At the DFT (r2SCAN) level, Fe₂MoAl (No. 225) shows a Fermi velocity (RMS average) of 4.11 10⁵ m/s, a Drude plasma frequency for E ∥ a of 4.21 eV, a plasma frequency along the b axis of 4.21 eV and a plasma frequency ωp along c of 4.21 eV.
According to DFT (r2SCAN), LiHf₂Al₃ (No. 166) has a Fermi velocity (RMS average) of 4.08 10⁵ m/s, a Drude plasma frequency for E ∥ a of 3.09 eV, a plasma frequency along the b axis of 3.09 eV and a plasma frequency ωp along c of 2.57 eV.